DFT results

[B3LYP-D4/C-PCM] first transition state in the aqueous cleavage of the B-O bond of [B(OH)F2-OSiH3]⁻ (a cluster model of borosilicate glass) by acid hydrolysis with H3O⁺, 3 further explicit waters, etchant at 1 mol/L, dissociative path; at this point: B-O breaks: distance between the central B and the leaving O = 2.143 angstrom, magnitude of the unstable-mode frequency = 99 1/cm
[B3LYP-D4/C-PCM] the first transition state in the aqueous cleavage of the B-O bond of [B(OH)3-OH]⁻ by H2O2 (keeping its O-O bond), 3 further explicit waters, etchant at 1 mol/L, dissociative path; at this point: B-O breaks and H transfer: distance between the central B and the leaving O = 2.014 angstrom, magnitude of the unstable-mode frequency = 234 1/cm
[B3LYP-D4/C-PCM] the first transition state in the aqueous cleavage of the B-O bond of [B(OH)F2-OSiH3]⁻ (a cluster model of borosilicate glass) by HF2⁻, 3 further explicit waters, etchant at 1 mol/L, dissociative path; at this point: B-O breaks and H transfer (remark: continuum solvation is poor at so high a charge): distance between the central B and the leaving O = 2.264 angstrom, magnitude of the unstable-mode frequency = 77 1/cm
[ωB97X-D3(BJ)] gaseous B(OMe)3, name: trimethoxyborane: B–O distance (center to ligand) = 1.368 angstrom, O–B–O angle = 120 degrees
[ωB97X-D3(BJ)] gas-phase proton-transfer reaction B(CH3)3 + HCOOH → B(CH3)2(OCHO) + CH4: r_B–O (new bond in product 1) = 1.40 angstrom, Mayer bond order between the newly bonded B and O atoms in the first product = 1.18, Hirshfeld charge of B in the first product = 0.25 e, H–C internuclear separation for the new bond in the second-listed product = 1.10 angstrom, H–C Mayer bond order in the second product (new bond) = 1.00
[B3LYP-D4/C-PCM] the second transition state in the aqueous cleavage of the B-O bond of BF2-OSi(OH)3 (a cluster model of borosilicate glass) by F⁻, 3 further explicit waters, etchant at 1 mol/L, associative path; at this point: H transfer: distance between the central B and the leaving O = 1.472 angstrom, magnitude of the unstable-mode frequency = 320 1/cm
[B3LYP-D4/C-PCM] the first transition state in the aqueous cleavage of the B-O bond of B(OH)2-OSi(OH)3 (a cluster model of borosilicate glass) by water (helped by NH3), 3 further explicit waters, etchant at 1 mol/L, associative path; at this point: B-O forms and H transfer: distance between the central B and the leaving O = 1.397 angstrom, magnitude of the unstable-mode frequency = 248 1/cm, incipient B–O bond length = 1.988 angstrom, angle between the incoming and leaving groups at the reaction center = 97 degrees
[ωB97X-D3(BJ)] gaseous B(OiPr), name: isopropoxoboron: B–O interatomic distance = 1.282 angstrom
[B3LYP-D4/C-PCM] second transition state in the aqueous cleavage of the B-O bond of B(OH)2-OSi(OH)3 (a cluster model of borosilicate glass) by water (helped by H2SO4), 3 further explicit waters, etchant at 1 mol/L, its parts already together, associative path; at this point: 2 H transfers: distance between the central B and the leaving O = 1.556 angstrom, magnitude of the unstable-mode frequency = 462 1/cm
[B3LYP-D4/C-PCM] third transition state in the aqueous cleavage of the B-O bond of B(OH)2-OPO(OH)2 (a cluster model of borophosphosilicate glass) by OH⁻, 3 further explicit waters, etchant at 1 mol/L, associative path; at this point: B-O breaks: distance between the central B and the leaving O = 1.973 angstrom, magnitude of the unstable-mode frequency = 236 1/cm
[B3LYP-D4/C-PCM] the second transition state in the aqueous cleavage of the B-O bond of B(OH)2-OSi(OH)3 (a cluster model of borosilicate glass) by F⁻ with NH4⁺, 3 further explicit waters, etchant at 1 mol/L, its parts already together, associative path; at this point: B-O breaks: distance between the central B and the leaving O = 2.301 angstrom, magnitude of the unstable-mode frequency = 125 1/cm
[B3LYP-D4/C-PCM] first transition state in the aqueous cleavage of the B-O bond of B(OH)F-OSi(OH)3 (a cluster model of borosilicate glass) by H3PO4, 3 further explicit waters, etchant at 1 mol/L, associative path; at this point: B-O forms and 2 H transfers: distance between the central B and the leaving O = 1.382 angstrom, magnitude of the unstable-mode frequency = 105 1/cm, incipient B–O bond length = 2.104 angstrom, angle between the incoming and leaving groups at the reaction center = 98 degrees
[B3LYP-D4/C-PCM] the first intermediate in the aqueous cleavage of the B-O bond of B(OH)2-OSi(OH)3 (a cluster model of borosilicate glass) by NH2OH (by its O), 3 further explicit waters, etchant at 1 mol/L, associative path; at this point: adduct: distance between the central B and the leaving O = 1.443 angstrom
[B3LYP-D4/C-PCM] the second transition state in the aqueous cleavage of the B-O bond of B(OH)2-OB(OH)2 (a cluster model of B2O3) by H3PO4, 3 further explicit waters, etchant at 1 mol/L, associative path; at this point: H transfer: distance between the central B and the leaving O = 1.565 angstrom, magnitude of the unstable-mode frequency = 572 1/cm
[B3LYP-D4/C-PCM] first transition state in the aqueous cleavage of the B-O bond of B(OH)2-OSi(OH)3 (a cluster model of borosilicate glass) by NH2OH (by its O), 3 further explicit waters, etchant at 1 mol/L, associative path; at this point: B-O forms: distance between the central B and the leaving O = 1.396 angstrom, magnitude of the unstable-mode frequency = 175 1/cm, incipient B–O bond length = 2.161 angstrom, angle between the incoming and leaving groups at the reaction center = 98 degrees
[B3LYP-D4/C-PCM] the first transition state in the aqueous cleavage of the B-O bond of B(OH)2-OSi(OH)3 (a cluster model of borosilicate glass) by HF with acetic acid, 3 further explicit waters, etchant at 1 mol/L, its parts already together, associative path; at this point: B-F forms: distance between the central B and the leaving O = 1.406 angstrom, magnitude of the unstable-mode frequency = 233 1/cm, incipient B–F bond length = 1.917 angstrom, angle between the incoming and leaving groups at the reaction center = 98 degrees